ωB97M-V//ωB97X-D3(BJ) run on the gas-phase dissociation InMe(NH2)2⁺ → In(NH2)2 + CH3⁺ (remark: not checked against measurements; a structure keeps a stray imaginary mode) finished: ΔE of dissociation at 0 K = 4.34 eV
HSE06 on r²SCAN geometries run on amorphous-phase InGaZnO₄, Zn atom (bonded to 4 O at 1.93 to 2.09 Å), non-defective cell, melt-quench realization 7 (remark: such values missed their lab check; a learned potential made the glass) finished: ⁶⁷Zn quadrupole coupling constant (C_Q) = 17.8 MHz